At the r2SCAN shifted to the HSE06 gap level, YTh3O8 (C2/m) shows a computed absorption onset relative to the band gap of 0.17 eV, a photon energy at which the direct absorption coefficient reaches 10 μm⁻¹ of 2.20 eV and a photovoltaic efficiency limit of a 0.5 μm film from direct optical transitions of 19.4 %.

At the r2SCAN shifted to the HSE06 gap level, Na3Np3GeS8 (R-3m) shows a computed absorption onset relative to the band gap of 0.18 eV, a photon energy at which the direct absorption coefficient reaches 10 μm⁻¹ of 1.09 eV, an α_direct at λ = 589 nm of 7.3 per μm and a photovoltaic efficiency limit of a 0.5 μm film from direct optical transitions of 22.9 %.

At the r2SCAN shifted to the HSE06 gap level, PtSi4P4 (P1) shows a computed absorption onset relative to the band gap of 0.39 eV, a photon energy at which the direct absorption coefficient reaches 10 μm⁻¹ of 0.95 eV, an α_direct at λ = 589 nm of 33 per μm and a photovoltaic efficiency limit of a 0.5 μm film from direct optical transitions of 6.0 %.

At the r2SCAN shifted to the HSE06 gap + spin-orbit coupling level, PtSnTe (Pca21) shows a computed absorption onset relative to the band gap of 0.31 eV, a photon energy at which the direct absorption coefficient reaches 10 μm⁻¹ of 1.10 eV, an α_direct at λ = 589 nm of 50 per μm and a photovoltaic efficiency limit of a 0.5 μm film from direct optical transitions of 0.7 %.

According to r2SCAN shifted to the HSE06 gap, Na2YPuS4 (P2/m) has a computed absorption onset relative to the band gap of 0.26 eV, a photon energy at which the direct absorption coefficient reaches 10 μm⁻¹ of 3.22 eV, an α_direct at λ = 589 nm of 0.18 per μm and a photovoltaic efficiency limit of a 0.5 μm film from direct optical transitions of 15.3 %.

At the r2SCAN shifted to the HSE06 gap level, Ca4FeN4 (Ibca) shows a computed absorption onset relative to the band gap of 0.22 eV, a photon energy at which the direct absorption coefficient reaches 10 μm⁻¹ of 2.29 eV, an α_direct at λ = 589 nm of 3.6 per μm and a photovoltaic efficiency limit of a 0.5 μm film from direct optical transitions of 22.3 %.

According to r2SCAN+U shifted to the HSE06 gap, NiCo(PO4)2 (P21/m) has a computed absorption onset relative to the band gap of 0.02 eV, a photon energy at which the direct absorption coefficient reaches 10 μm⁻¹ of 1.72 eV and a photovoltaic efficiency limit of a 0.5 μm film from direct optical transitions of 29.6 %.

At the r2SCAN+rVV10 shifted to the HSE06 gap level, Cu2In2Te3S (C2) shows a computed absorption onset relative to the band gap of 0.04 eV, a photon energy at which the direct absorption coefficient reaches 10 μm⁻¹ of 2.02 eV, an α_direct at λ = 589 nm of 13 per μm and a photovoltaic efficiency limit of a 0.5 μm film from direct optical transitions of 29.9 %.

According to r2SCAN+rVV10 shifted to the HSE06 gap, RbLiCdSe2 (I-4m2) has a computed absorption onset relative to the band gap of 0.10 eV, a photon energy at which the direct absorption coefficient reaches 10 μm⁻¹ of 3.52 eV, an α_direct at λ = 589 nm of 0.00 per μm and a photovoltaic efficiency limit of a 0.5 μm film from direct optical transitions of 11.1 %.

According to r2SCAN+rVV10 shifted to the HSE06 gap, LiTlZnTe2 (C2/m) has a computed absorption onset relative to the band gap of 0.29 eV, a photon energy at which the direct absorption coefficient reaches 10 μm⁻¹ of 2.57 eV, an α_direct at λ = 589 nm of 0.62 per μm and a photovoltaic efficiency limit of a 0.5 μm film from direct optical transitions of 17.2 %.

According to r2SCAN+rVV10 shifted to the HSE06 gap, Sr4NpN4 (C2/m) has a computed absorption onset relative to the band gap of 0.64 eV, a photon energy at which the direct absorption coefficient reaches 10 μm⁻¹ of 0.89 eV, an α_direct at λ = 589 nm of 15 per μm and a photovoltaic efficiency limit of a 0.5 μm film from direct optical transitions of 0.2 %.

At the r2SCAN+rVV10 shifted to the HSE06 gap level, FrAcPo2 (R-3m) shows a computed absorption onset relative to the band gap of 0.21 eV, a photon energy at which the direct absorption coefficient reaches 10 μm⁻¹ of 2.59 eV, an α_direct at λ = 589 nm of 0.00 per μm and a photovoltaic efficiency limit of a 0.5 μm film from direct optical transitions of 13.4 %.